Simulation summary

## surface reaction (CH₃)₃CNH₂_ads → CH₃C(CH₂)(CH₃)NH₂_ads + H_ads on Mo(110) with 10.7 × 10¹⁴ cm⁻² of preadsorbed F, lateral cell area: 1.12 nm²
harmonic transition-state theory on rev-vdW-DF2 results
remark: this method missed its lab check on clean surfaces' barriers; the layer has a lower arrangement that the search missed; the layer rearranges into a higher form than its reference, and a lower one may exist; any barrier to entering the layer is left out; may be too fast, as any rise to the separated fragments isn't counted
log10 γ (reaction probability per gas-phase collision with the surface, no blocking by the layer, 300 °C): 0.0

## the reaction BH3* → BH2* + H* on Ir(111) precovered with 3.1 acac per nm², 1.61 nm² cell, acac: acetylacetonate
harmonic transition-state theory on RPBE//rev-vdW-DF2 results
remark: the layer has a lower arrangement that the search missed; the search may have missed a lower arrangement of the layer; any barrier to entering the layer is left out; no saddle was found on the path; further bonds break past the saddle
log10 γ (reaction probability per gas-phase collision with the surface, no blocking by the layer, 300 °C): 0.0

## the reaction Rh(EtCp)(cod)* → Rh(cyclo[CH2CH2CHCHCH2CHCHCH])(EtCp)* + H* on Rh(211), cod: 1,5-cyclooctadiene
harmonic transition-state theory on r²SCAN+rVV10//rev-vdW-DF2 results
remark: the same calculation in rev-vdW-DF2 missed its lab check on barriers; the slab's lower magnetic state isn't used
log₁₀ of the surface reaction probability per collision from the gas phase at 300 °C: 0.0

## reaction Ru(C2H5)Cp(CO)2* → Ru(CH3CH)Cp(CO)2* + H* on Ru(10-15) precovered with 8.9 O per nm², lateral cell area: 1.69 nm²
harmonic transition-state theory on r²SCAN+rVV10//rev-vdW-DF2 results
remark: the same calculation in rev-vdW-DF2 missed its lab check on clean surfaces' barriers; the layer has a lower arrangement that the search missed; the layer rearranges into a higher form than its reference, and a lower one may exist; the search may have missed a lower arrangement of the layer; any barrier to entering the layer is left out; may be too fast, as any rise to the separated fragments isn't counted
log10 γ (reaction probability per gas-phase collision with the surface, no blocking by the layer, 300 °C): 0.0